Computed values

When one impact of a neutral 25 eV Ar atom on fluorinated m-HfO2(-111) holding 18.3 F/nm², after 4.6/nm² exchanges of O for 2 F (normal incidence (θ = 0°), target point 0.1 Å from the highest Hf atom, passing 1.35 Å from F 1.2 Å above the top and 1.67 Å from F 1.0 Å above the top, slab held at 0 K, at F_max on the projectile) is calculated with PBEsol on r²SCAN geometries (remark: not checked against measurements; one trajectory, not a mean), the potential energy U, with U = 0 for the slab at rest and the projectile infinitely far away is 14.69 eV.
When one impact of a neutral 25 eV H atom on rearranged form of amorphous Si3N4 with NH2 and NH (incident along the normal, aimed at a point 0.1 Å from the highest Si atom, on a line that passes 0.60 Å from H 0.7 Å above the top and 0.66 Å from N at the top, slab at 0 K, at the moment of the greatest force on the projectile) is calculated with PBEsol on r²SCAN geometries (remark: not checked against measurements; one trajectory, not a mean; a learned potential made the glass), the potential energy U, with U = 0 for the slab at rest and the projectile infinitely far away is 18.59 eV.